DFT results

Al1 Hf1 Pt1 in #190, Sc replacing Hf, substituted fraction x = 1/12 | DFT (PBEsol) | density of states within about 0.4 eV of the Fermi level: 0.421 states/eV per atom
Pt5 S1 Se7 Te2 in #2, distant pair | HSEsol | density of states within about 0.4 eV of the Fermi level: 0.166 states/eV per atom
Al5 Co2 Cu2 Ir1 in #12, Ga replacing Al (next to 3 Al, 3 Co, 3 Cu and 2 Ir), substituted fraction x = 1/15 | SG4 | density of states within about 0.4 eV of the Fermi level: 0.480 states/eV per atom
Nb1 S4 Te2 W2 in #1 | hybrid DFT (HSE06) | density of states within about 0.4 eV of the Fermi level: 0.285 states/eV per atom
Ca2 Pd9 Zr1 in #123, neutral Ca vacancy, 24 atoms/cell | r²SCAN+SOC | density of states within about 0.4 eV of the Fermi level: 0.717 states/eV per atom
C2 O1 Zr3 in #12 | HSEsol | density of states within about 0.4 eV of the Fermi level: 0.211 states/eV per atom
Al3 Ir1 Ti2 in #194, Co replacing Ir, substituted fraction x = 1/6 | DFT (PBEsol) | density of states within about 0.4 eV of the Fermi level: 0.931 states/eV per atom | spin polarisation near the Fermi level: 0.03 % | net spin moment of the cell: 7.083 μB | largest spin moment on one atom: 0.453 μB
V13Pd3 in Amm2, neutral V vacancy (site 1 of 7), 32-atom cell | HISS | density of states within about 0.4 eV of the Fermi level: 0.732 states/eV per atom
Ag4Cu in C2/m, neutral N interstitial, 30-atom cell | r²SCAN+D4 | density of states within about 0.4 eV of the Fermi level: 0.255 states/eV per atom
Ba4 O1 Rh1 in #10, neutral Rh vacancy, 24 atoms/cell | HSE03 | density of states within about 0.4 eV of the Fermi level: 0.673 states/eV per atom
Ga2 N1 Sc6 in #225, Al replacing Ga, substituted fraction x = 1/8 | DFT (r2SCAN) | density of states within about 0.4 eV of the Fermi level: 0.859 states/eV per atom
Co1 Ni5 in #38, Fe replacing Ni (site 5 of 5), substituted fraction x = 1/30 | DFT (PBEsol) | density of states within about 0.4 eV of the Fermi level: 1.323 states/eV per atom | spin polarisation near the Fermi level: -70.59 % | net spin moment of the cell: 31.91 μB | largest spin moment on one atom: 2.743 μB
Ca1 Mg8 Y3 in #156, neutral Y vacancy (next to 3 Ca, 12 Mg and 1 Y), 36 atoms/cell | r²SCAN+rVV10 | density of states within about 0.4 eV of the Fermi level: 0.845 states/eV per atom
Ir1 Li5 O4 in #12, neutral H at an interstitial site, 30 atoms/cell | BLYP | density of states within about 0.4 eV of the Fermi level: 0.292 states/eV per atom | spin polarisation near the Fermi level: -70.22 % | net spin moment of the cell: 5 μB | largest spin moment on one atom: 1.261 μB
L12 Pt3In in Pm-3m, Pb substituting for In, 12.5% Pb | hybrid DFT (HSE06) | density of states within about 0.4 eV of the Fermi level: 0.548 states/eV per atom
Ca3 La1 O12 Ti4 in #6, S replacing O (site 4 of 8), substituted fraction x = 1/24 | hybrid DFT (HSE06) | density of states within about 0.4 eV of the Fermi level: 0.149 states/eV per atom
SrNiGe2 in P2/m, neutral Ni-on-Ge antisite (site 2 of 3), 32-atom cell | hybrid DFT (HSE06) | density of states within about 0.4 eV of the Fermi level: 0.346 states/eV per atom
Hf6Al2N in Fm-3m, neutral N vacancy, 36-atom cell | DFT (r2SCAN) | density of states within about 0.4 eV of the Fermi level: 0.712 states/eV per atom
Hf1 Mo2 N4 Nb1 in #156, neutral Mo vacancy (site 1 of 2), 32 atoms/cell | hybrid DFT (HSE06) | density of states within about 0.4 eV of the Fermi level: 0.304 states/eV per atom
Hf2 Ni2 Pd2 Sb4 Ti1 in #1, Ag replacing Ni (site 1 of 2), substituted fraction x = 1/6 | HISS | density of states within about 0.4 eV of the Fermi level: 0.230 states/eV per atom
Ge1 In1 La3 in #69, Zn replacing In, substituted fraction x = 1/6 | r²SCAN+SOC | density of states within about 0.4 eV of the Fermi level: 0.783 states/eV per atom
Ga1 Mn6 Sn5 Zr1 in #187 | DFT (PBEsol) | density of states within about 0.4 eV of the Fermi level: 0.600 states/eV per atom | spin polarisation near the Fermi level: 6.96 % | largest spin moment on one atom: 2.211 μB
Au1 Cu1 Zn2 in #59 | DFT (PBEsol) | density of states within about 0.4 eV of the Fermi level: 0.268 states/eV per atom
BaGaGe in P63/mmc | SOGGA11 | density of states within about 0.4 eV of the Fermi level: 0.444 states/eV per atom